Computed values

GdNiAl2 (Cmcm) by r²SCAN => imaginary part of the dielectric constant due to interband transitions at 3 eV 11, imaginary part of the dielectric constant due to interband transitions at 5 eV 8.4
CaPtCuSi2 (I-4m2) by r²SCAN (remark: metallic, and in good metals electrons carry most of the heat) => ratio of bulk to shear moduli (K/G) 2.19, longitudinal acoustic velocity 5.20 km s⁻¹, shear wave velocity 2.77 km s⁻¹, mean sound speed 3.09 km s⁻¹, T_Debye 360 K, glass limit of κ_lat 0.91 W m⁻¹ K⁻¹
Li3SrP2 (C2/m) by r2SCAN+SOC => SOC-induced valence-band spin splitting 0.00 meV, linear spin-splitting coefficient for holes 0.00 eV Å, magnitude of the conduction-band spin splitting 0.00 meV, CB spin-splitting coefficient α 0.00 eV Å
Ca3Ti2O7 (I4/mmm) by r²SCAN => Ti 3d orbital occupancy per atom 2.0, Ti 3d-band center vs. VBM (occupied states) -3.53 eV, O 2p orbital occupancy per atom 5.1, O 2p-band center vs. VBM (occupied states) -2.28 eV
Cu2CrO4 (I41/amd) by r2SCAN+U => calculated energy band gap 0.06 eV
SrHo2O4 (Pnma) by r²SCAN => shear modulus 72.0 GPa, Young's modulus of elasticity 182 GPa, Poisson's ratio 0.26, mass per unit volume 7.95 g cm⁻³, incompressibility K 124 GPa, universal anisotropy index (5G_V/GR + KV/KR − 6) 0.18
La2Au2SnGe (P3m1) by r²SCAN => La 5d orbital occupancy per atom 2.0, normalized first moment of the occupied La 5d projected density of states about EF -2.95 eV, La 4f orbital occupancy per atom 0.2, normalized first moment of the occupied La 4f projected density of states about EF -2.15 eV, Au 5d orbital occupancy per atom 9.6, normalized first moment of the occupied Au 5d projected density of states about EF -5.33 eV
C6H8Cl8N4Pt (Pnnm) by r2SCAN+rVV10 shifted to the HSE06 gap => direct optical absorption onset E_onset at 1 μm⁻¹ 3.53 eV, calculated onset energy in excess of the band gap Eg 0.18 eV, direct optical absorption onset E_onset at 10 μm⁻¹ 4.08 eV, absorption coefficient at 589 nm from direct transitions 0.00 per μm, photovoltaic efficiency limit of a 0.5 μm film from direct optical transitions 1.1 %